Computed values

InGaSTe in P-3m1, sheet, 3 layers | r2SCAN+rVV10 (remark: doubtful) | ionization potential 5.21 eV
Mg3ZnSi2O8 in P-3m1, In substituting for Si, 1 in 6 | DD-RSH-CAM | computed widest gap near the Fermi level 4.648 eV | computed gap between filled and empty levels 2.256 eV | net spin moment of the cell 1 μB | largest spin moment on one atom 0.330 μB